{"formula": "trigonal Cu2InO4Sc", "sg": "P-3m1", "case": "-1% uniaxial deformation along [1-100]", "xc": "hybrid DFT (HSE06)", "calculated smallest direct gap [eV]": 2.889}
{"formula": "orthorhombic Cd3SeTe2", "sg": "Imm2", "case": "+2.25% (001) biaxial strain", "xc": "HSE06@PBE", "calculated smallest direct gap [eV]": 1.223}
{"formula": "rhombohedral Ag2NbO6Ta", "sg": "R3", "case": "+2.4% (11-20) biaxial strain, out-of-plane dimension fixed", "xc": "DFT (r2SCAN)", "calculated smallest direct gap [eV]": 2.643}
{"formula": "Ge3Si3N8", "sg": "P-6", "case": "+2.4% biaxial strain in the (0001) plane, other dimensions held", "xc": "hybrid DFT (HSE06)", "calculated smallest direct gap [eV]": 4.118}